[r2SCAN+rVV10] VRuPdSi₃ (Pmm2, #25), fixed VRuCoSi₃ cell: density of states within about 0.2 eV of the Fermi level = 0.413 states/eV per atom
[HSE06+D3(BJ)] NbW₂S₃Te₃ (Cm, #8), (100) in-plane biaxial strain of +2.4%: density of states within about 0.2 eV of the Fermi level = 0.259 states/eV per atom
[SG4] Ta₃Co₅ (Cmmm, #65), at p = 16 GPa: density of states within about 0.2 eV of the Fermi level = 0.861 states/eV per atom
[BEEF-vdW] Fe₅Co₂Pt₂Ni (P4mm, #99), (100) in-plane biaxial strain of +2.4%: density of states within about 0.2 eV of the Fermi level = 0.814 states/eV per atom, spin polarisation near the Fermi level = -59.64 %, largest spin moment on one atom = 2.918 μB
[optB86b-vdW] BaCaTa₂O₆ (P4/mmm, #123), fixed BaSrTa₂O₆ cell: density of states within about 0.2 eV of the Fermi level = 0.249 states/eV per atom
[rev-vdW-DF2] WSe₂ (P3̄m1, #164), at p = 8 GPa: density of states within about 0.2 eV of the Fermi level = 0.358 states/eV per atom, mean Fermi velocity = 4.834 10⁵ m/s, enthalpy relative to the P-6m2 structure = 143.5 meV/atom
[r2SCAN+rVV10] Sc₃PdNi₂ (P4/mmm, #123): density of states within about 0.2 eV of the Fermi level = 0.576 states/eV per atom
[r2SCAN] UCo₅Si₃ (P4/mmm, #123), (001) in-plane biaxial strain of +0.75% (remark: doubtful: the cell isn't fully relaxed): density of states within about 0.2 eV of the Fermi level = 0.480 states/eV per atom, spin polarisation near the Fermi level = -2.70 %, largest spin moment on one atom = 2.162 μB, energy relative to the unstrained cell = 3.740 meV/atom, mean in-plane stress, positive in tension = 1.442 GPa
[rev-vdW-DF2] Hf₂VS₆ (R3̄, #148): density of states within about 0.2 eV of the Fermi level = 0.501 states/eV per atom, spin polarisation near the Fermi level = 96.94 %, largest spin moment on one atom = 1.031 μB
[BEEF-vdW] RhCo₄Ga₅ (P4/mmm, #123): density of states within about 0.2 eV of the Fermi level = 0.484 states/eV per atom, spin polarisation near the Fermi level = 31.56 %, largest spin moment on one atom = 0.278 μB
[AM05] LuScMn₄C₄ (F222, #22), (001) in-plane biaxial strain of +3.6%: density of states within about 0.2 eV of the Fermi level = 0.835 states/eV per atom
[rev-vdW-DF2] NbPt₂S₄Te₂ (C2/m, #12): density of states within about 0.2 eV of the Fermi level = 0.612 states/eV per atom
[rev-vdW-DF2] MoMnSe₄ (C2/m, #12): density of states within about 0.2 eV of the Fermi level = 0.629 states/eV per atom, spin polarisation near the Fermi level = 11.06 %, largest spin moment on one atom = 2.417 μB
[LDA] ZrTaSnS₆ (Cm, #8), (001) in-plane biaxial strain of -0.5%: density of states within about 0.2 eV of the Fermi level = 0.258 states/eV per atom
[r2SCAN+rVV10] ZnGa2GeO6 (P-6m2): density of states within about 0.2 eV of the Fermi level = 0.064 states/eV per atom
[LDA] Ba₂Au₆SiGe (P4mm, #99), at p = 8 GPa (remark: doubtful: the k-mesh, or the interpolation on it, may be too coarse): density of states within about 0.2 eV of the Fermi level = 0.414 states/eV per atom